Computed values

BaLa3Ru (Pmmm); r2SCAN meta-GGA; electric field gradient (EFG) V_zz at barium nuclei: 1.32 ×10²¹ V/m²; η_Q(Ba): 0.59; unsigned quadrupole coupling constant (QCC) of Ba: 7.52 MHz; maximum barium nuclear quadrupole resonance (NQR) frequency: 3.97 MHz; electric field gradient (EFG) V_zz at ruthenium nuclei: 2.95 ×10²¹ V/m²; η_Q(Ru): 0.64
RbK3P2O7 (C2221); r2SCAN meta-GGA; electric field gradient (EFG) V_zz at rubidium nuclei: -3.12 ×10²¹ V/m²; η_Q(Rb): 0.16; unsigned quadrupole coupling constant (QCC) of Rb: 10.1 MHz; maximum rubidium nuclear quadrupole resonance (NQR) frequency: 5.06 MHz; electric field gradient (EFG) V_zz at phosphorus nuclei: 6.83 ×10²¹ V/m²; η_Q(P): 0.13
AgMnOSe (P4/nmm); r2SCAN meta-GGA; electric field gradient (EFG) V_zz at oxygen nuclei: -6.70 ×10²¹ V/m²; η_Q(O): 0.00; unsigned quadrupole coupling constant (QCC) of O: 4.15 MHz; maximum oxygen nuclear quadrupole resonance (NQR) frequency: 1.24 MHz; electric field gradient (EFG) V_zz at selenium nuclei: 0.76 ×10²¹ V/m²; η_Q(Se): 0.00
Sc3MgIr8 (P3m1); r2SCAN meta-GGA; electric field gradient (EFG) V_zz at magnesium nuclei: -0.25 ×10²¹ V/m²; η_Q(Mg): 0.00; unsigned quadrupole coupling constant (QCC) of Mg: 1.21 MHz; maximum magnesium nuclear quadrupole resonance (NQR) frequency: 0.363 MHz
Y2MgAl3 (P63/mmc); r2SCAN meta-GGA; electric field gradient (EFG) V_zz at aluminum nuclei: 1.31 ×10²¹ V/m²; η_Q(Al): 0.56; unsigned quadrupole coupling constant (QCC) of Al: 4.66 MHz; maximum aluminum nuclear quadrupole resonance (NQR) frequency: 1.33 MHz
Y2CoS (Cmcm); r2SCAN meta-GGA; electric field gradient (EFG) V_zz at cobalt nuclei: 3.42 ×10²¹ V/m²; η_Q(Co): 0.36; unsigned quadrupole coupling constant (QCC) of Co: 34.7 MHz; maximum cobalt nuclear quadrupole resonance (NQR) frequency: 7.34 MHz; electric field gradient (EFG) V_zz at sulfur nuclei: -0.86 ×10²¹ V/m²; η_Q(S): 0.63
In3SbTe6 (P21/m); r2SCAN+rVV10; electric field gradient (EFG) V_zz at antimony nuclei: -16.4 ×10²¹ V/m²; η_Q(Sb): 0.06; unsigned quadrupole coupling constant (QCC) of Sb: 216 MHz; maximum antimony nuclear quadrupole resonance (NQR) frequency: 64.6 MHz
NaBiZnCl6 (P-31c); r2SCAN+rVV10; electric field gradient (EFG) V_zz at sodium nuclei: -0.013 ×10²¹ V/m²; η_Q(Na): 0.00; unsigned quadrupole coupling constant (QCC) of Na: 0.034 MHz; maximum sodium nuclear quadrupole resonance (NQR) frequency: 0.017 MHz; electric field gradient (EFG) V_zz at bismuth nuclei: 4.95 ×10²¹ V/m²; η_Q(Bi): 0.00
MgGa2Br2Cl6 (P-3); r2SCAN+rVV10; electric field gradient (EFG) V_zz at magnesium nuclei: -0.077 ×10²¹ V/m²; η_Q(Mg): 0.00; unsigned quadrupole coupling constant (QCC) of Mg: 0.372 MHz; maximum magnesium nuclear quadrupole resonance (NQR) frequency: 0.111 MHz; electric field gradient (EFG) V_zz at gallium nuclei: -5.78 ×10²¹ V/m²; η_Q(Ga): 0.00
Ta2PdSe4S2 (C2/m); r2SCAN+rVV10; electric field gradient (EFG) V_zz at tantalum nuclei: 12.3 ×10²¹ V/m²; η_Q(Ta): 0.95; unsigned quadrupole coupling constant (QCC) of Ta: 944 MHz; maximum tantalum nuclear quadrupole resonance (NQR) frequency: 182 MHz; electric field gradient (EFG) V_zz at sulfur nuclei: 6.02 ×10²¹ V/m²; η_Q(S): 0.26
Rb3Y3HfSe8 (R-3m); r2SCAN+rVV10; electric field gradient (EFG) V_zz at rubidium nuclei: -5.78 ×10²¹ V/m²; η_Q(Rb): 0.35; unsigned quadrupole coupling constant (QCC) of Rb: 18.7 MHz; maximum rubidium nuclear quadrupole resonance (NQR) frequency: 9.51 MHz; electric field gradient (EFG) V_zz at yttrium nuclei: 1.88 ×10²¹ V/m²; η_Q(Y): 0.37
Na3Pu2SbTe6 (C2/m); r2SCAN+rVV10; electric field gradient (EFG) V_zz at antimony nuclei: -3.95 ×10²¹ V/m²; η_Q(Sb): 0.07; unsigned quadrupole coupling constant (QCC) of Sb: 51.9 MHz; maximum antimony nuclear quadrupole resonance (NQR) frequency: 15.6 MHz